Computed values

- the gas-phase silylation CuI + SiH2Cl2 → Cu(SiHCl2) + HI: transition-state theory with Eckart tunneling on PBE0-D3(BJ)//ωB97X-D3(BJ) (remark: not checked against measurements) log10 of the rate constant in cm³ molecule⁻¹ s⁻¹ (100 °C, high-pressure limit) -22.7, log10 of the rate constant in cm³ molecule⁻¹ s⁻¹ (200 °C, high-pressure limit) -20.1, log10 of the rate constant in cm³ molecule⁻¹ s⁻¹ (300 °C, high-pressure limit) -18.7, log10 of the rate constant in cm³ molecule⁻¹ s⁻¹ (400 °C, high-pressure limit) -17.7
- IGZO (InGaZnO4) (P2/m, No. 10), tungsten-vacancy pair (W_In–Va_Ga), cation-ordered structure, In site coordinated by 6 O, average distance 2.19 Å, total magnetic moment 2 μB for q = +2 and 1 μB for q = +1: DFT (r2SCAN) (remark: one charge would lose its carrier to a band; from an extrapolated curve; such barriers missed their lab check, and real ones can be far lower) Marcus capture barrier (electron capture at charge +2) 1.13 eV, Marcus capture barrier (hole capture at charge +1) 0.16 eV
- surface reaction H2O_ads → OH_ads + H_ads on Mo(110) with 12.5 × 10¹⁴ cm⁻² of preadsorbed CO, supercell area of 1.12 nm²: optB88-vdW//rev-vdW-DF2 (remark: not checked against measurements) reaction energy (each species adsorbed separately) -0.87 eV
- a (110) superlattice of perovskite SrZrO3 and BaZrO3, 1 and 1 cation planes in turn, stress-free, space group P42/nmc, pseudocubic axes a ≤ b: DFT (PBEsol) (remark: the same calculation in r2SCAN+rVV10 missed its lab check; functionals disagree on whether it's polar; its symmetry isn't settled) soft-mode frequency along a 116 cm-1, soft-mode frequency along b 116 cm-1, soft-mode frequency along c -9 cm-1, soft-mode share of the ionic permittivity along a 0.15, soft-mode share of the ionic permittivity along b 0.15, soft-mode share of the ionic permittivity along c 0.97
- Ca,W co-doped antipolar orthorhombic Pbca Hf0.5Zr0.5O2 with 3.12% Ca and 3.12% W on the cation sites, unstressed, disorder represented by a single Hf15Zr15CaWO64 quasirandom cell: r2SCAN+rVV10 effective coordination number of W 6.6, mean bond length of W 1.982 Å, effective coordination number of O 3.4, mean bond length of O 2.131 Å
- the aqueous cleavage of the Si-O bond of SiF3-OSi(OH)3 (a cluster model of SiO2) by HF, 6 further explicit waters, etchant at 1 mol/L, associative path: r2SCAN-D4/SMD//B3LYP-D4 (remark: this method missed its lab check) Gibbs energy of the third intermediate relative to the separated reactants (adduct, 25 °C) -20.0 kJ/mol, Gibbs energy of the fourth transition state relative to the separated reactants (Si-O breaks and H transfer, 25 °C) 4.7 kJ/mol, Gibbs energy of the product complex relative to the separated reactants (25 °C) -7.7 kJ/mol
- amorphous Si3N4 surface terminated with 4.3 NH2 and 4.3 NH per nm², etch step (*N)3SiF + HCl(g) → (*N)2SiClF + *NH (HCl breaking the Si-N back bond), Si site, starting coordination 1 F (1.61 Å) + 3 N (1.74, 1.74, 1.75 Å), rupture of the 1.74 Å bond, lateral cell area 1.16 nm²: HSE06-D3(BJ)//r2SCAN+rVV10 (remark: r2SCAN+rVV10 missed its lab check on barriers; a higher saddle may lie on the way; its edge-sharing tetrahedra may be unusually reactive; one patch of a glass that a learned potential made; one site of one small amorphous model; the saddle covers only a later part of the step; the saddle covers only part of the step; the surface is metastable, as it has a lower form) reverse barrier 1.75 eV
- amorphous 3:2:1 indium-gallium-zinc oxide, O atom (bonded to 2 In and 1 Ga; to 2 In and 2 Ga without the defect; 3.67 Å from the defect) at interstitial H (charge +1; as a hydroxyl; nearest metals Ga at 2.3 Å, Zn at 2.5 Å, Ga at 2.7 Å, In at 2.7 Å and Ga at 3.0 Å): HSE06 on r2SCAN geometries (remark: such values missed their lab check; a learned potential made the glass) quadrupole coupling C_Q of ¹⁷O 4.47 MHz
- initially bare monoclinic HfO2(-111), after adding 10.7 HF per nm², one impact of a neutral 50 eV Ar atom, incident along the normal, on a line that passes 1.26 Å from H 0.3 Å below the top and 1.79 Å from F 0.2 Å below the top, slab at 0 K, at the moment of the greatest force on the projectile: r2SCAN+rVV10 on r2SCAN geometries (remark: not checked against measurements; one trajectory, not a mean) potential energy (relative to the slab at rest and the projectile far away) 15.38 eV
- CHOH* ⟶ HCO* + H* on the Si-terminated ZrSi2(021) surface (c < a < b): rev-vdW-DF2 O-H distance in the transition state (breaking bond) 1.29 Å, magnitude of the transition state's imaginary frequency (rigid slab) 1286 cm-1, net Bader charge on the adsorbate in the transition state -1.38 e, zero-point correction to the forward barrier -0.21 eV
- clean (110) surface of GaAs, reaction AsH2C(CH3)3(g) → AsHC(CH3)3* + H* (dissociative adsorption; AsHC(CH3)3 goes to the Ga atom and H to the As atom) at two top atoms that face each other across a trough (bare Ga and bare As), 1.35 nm² supercell: ωB97M-V//r2SCAN+rVV10 (remark: not checked against measurements) adsorption energy before reaction (negative if bound) -1.05 eV, reaction energy (from the separated reactants to the product) -0.51 eV
- palladium silicide (Pd2Si) (P-62m, No. 189), hafnium incorporated on the palladium sublattice (Hf_Pd), lowest-energy inequivalent site: DFT (r2SCAN) (remark: not checked against measurements; the whole cell distorts, so it may depend on the cell's size) solution energy (against bulk Hf and bulk Pd) -0.16 eV
- Nb at the Σ5 (210)[001] symmetric tilt grain boundary in fcc Rh, substituting on the most compressed Rh site, one solute atom per 0.81 nm²: DFT (r2SCAN) (remark: this method missed its lab check) segregation energy from a substitutional site in bulk Rh (negative if bound) -0.10 eV
- Ga2O3 in the amorphous phase, O atom (bonded to 3 Ga; 2.84 Å from the defect) at interstitial H (charge -1; as H on metal; nearest metals Ga at 1.5 Å, Ga at 2.6 Å, Ga at 3.4 Å, Ga at 3.4 Å and Ga at 3.5 Å): DFT (r2SCAN) (remark: not checked against measurements; a learned potential made the glass; usually not the lowest form at this charge; without the cell's charged background, about 0.2 eV higher per unit of positive charge; with the core hole its sign may differ) initial-state O 1s binding-energy shift (relative to its element's mean in the defect-free film) -0.72 eV, initial-state O 1s binding-energy shift (relative to the same atom without the defect) -0.33 eV
- HZO (HfZrO4) (Pc, No. 7), aluminum-lanthanum pair (Al_Zr–La_Hf), polar orthorhombic phase, alternating Hf/Zr (001) layers, charge state -1, S = 1/2, approximately C1 symmetry: PBEsol on HSE06 geometries (remark: this charge is never the stable one) net spin on all the Al atoms 0.00 electrons, net spin on all the Hf atoms -0.01 electrons, net spin on all the La atoms 0.01 electrons, net spin on all the O atoms 1.00 electrons, net spin on all the Zr atoms 0.00 electrons
- reaction Ni(Me-amd)2(g) → Ni(s) + 2 CH3CHNCH3(g) + 2 HCN(g) + H2(g), Me-amd: N,N'-dimethylacetamidinate: r2SCAN+rVV10//rev-vdW-DF2 (remark: this method missed its lab check, putting depositions too far uphill) electronic reaction energy 3.29 eV, reaction free energy with each gas at 1 bar (200 °C) -0.03 eV, reaction free energy with each gas at 1 bar (300 °C) -0.63 eV, reaction free energy with each gas at 1 bar (400 °C) -1.22 eV
- the reaction 5 Mo(CO)6(g) + 6 SiH3Cl(g) → Mo5Si3(s) + 3 SiCl2(g) + 30 CO(g) + 9 H2(g): ωB97M-V with measured sublimation enthalpies and rev-vdW-DF2's formation energy of the solid (remark: this method missed its lab check) reaction enthalpy at 298 K 11.40 eV
- (Mg,W)-codoped Hf0.5Zr0.5O2 in the non-polar Pbcn phase, with Mg on 3.12% and W on 3.12% of cation sites, unstressed, disorder represented by a single Hf15Zr15MgWO64 quasirandom cell: r2SCAN+rVV10 effective coordination number of W 5.7, mean bond length of W 1.912 Å, effective coordination number of O 2.8, mean bond length of O 2.075 Å
- reaction Al(CH3CH(CH2)CH3)3* → Al(CH3CH(CH2)CH3)2* + CH3CH(CH2)CH3* on Al-terminated RuAl(100) precovered with 13.6 O per nm², supercell area of 1.61 nm²: optB88-vdW//rev-vdW-DF2 (remark: the same calculation in rev-vdW-DF2 missed its lab check on clean surfaces' barriers; the layer has a lower arrangement that the search missed; the saddle has no imaginary mode on a rigid slab; the surface itself rearranges; the layer rearranges into a lower form than its reference; the search may have missed a lower arrangement of the layer; may include a further rebuilding of the surface) energy of the transition state relative to the gas-phase reactant -2.77 eV
- SiH2Cl2/Ge(110):H, with each top-layer Ge bonded to a single H, intact molecule, surface coverage 0.74 nm^-2: r2SCAN+rVV10 net Bader charge on the adsorbate -0.01 e, vacuum level shift on adsorption -0.05 eV
- α-cristobalite SiO2(101) with 2.4 OSiMe3 and 2.4 OH per nm², Nb atom (bonded to 5 Cl, and to O of the surface) of intact adsorbed NbCl5, coverage 0.61 per nm²: HSE06 ΔSCF on r2SCAN+rVV10 geometries (remark: not checked against measurements; one of several forms of this termination; less sure, as electrons probably drifted into a level that the hole pulls down; less sure for a transition metal in a compound) core-level Nb 3d5/2 binding-energy shift (relative to Nb bonded to 5 Cl in gaseous NbCl5) -1.61 eV
- indium(III) phosphide (InP), magnesium-vacancy pair (Mg_In–Va_P), charge +1, spin 1/2, about C3v symmetry, nucleus: P with 4 In at 2.52 to 2.59 Å, 2.52 Å from the atom with the most spin, mean of 3 alike: PBEsol on HSE06 geometries (remark: this charge is never the stable one; the isotropic part lacks core polarization; in a test radical the isotropic part was over 25% off the all-electron value) isotropic ³¹P hyperfine coupling a 10.7 MHz, axial ³¹P hyperfine coupling b (A∥ = a + 2b) 9.47 MHz
- ZrSiO4 (I41/amd), interstitial F: r2SCAN with HSE06 band edges (remark: a lower state may be missing; the guest may have taken a host atom's site; a further charge may be stable) highest stable charge 1 e
- w-ZnS:Cd with Cd at 4.17% of cation sites, unstressed, disorder represented by a single Zn46Cd2S48 quasirandom cell: DFT (r2SCAN) (remark: not checked against measurements) static permittivity perpendicular to c (at fixed strain) 8.29, static permittivity along c (at fixed strain) 8.81, optical permittivity perpendicular to c 5.35, optical permittivity along c 5.46